Calculated properties

Ba3SrMg4 (space group P4/mmm) (+3% uniaxial strain along [001], other dimensions held) was studied in r²SCAN (remark: doubtful), where its strain energy equals 2.549 meV per atom.